Computed values

Calculations on Pt₃S₂O₂Te₂ (space group Cm, #8) with GGA-PBEsol yield an average distance between O and its 3 nearest neighbours of 2.267 angstrom.